Calculated properties

| Compound | Symmetry | Method | Remark | Energy of mixing from SrO2 and BaO2 in the Cmcm structure [meV/atom] |
|---|---|---|---|---|
| Ba$_{3}$SrO$_{8}$ | Imm2 | GGA-PBEsol | doubtful: the cell and its end members may not have kept one structure | 12.37 |
| BaSrO4 | Amm2 | PBE0-1/3 | doubtful: the cell and its end members may not have kept one structure | 29.91 |
| BaSr$_{3}$O$_{8}$ | Imm2 | GGA-PBEsol | doubtful: the cell and its end members may not have kept one structure | 14.06 |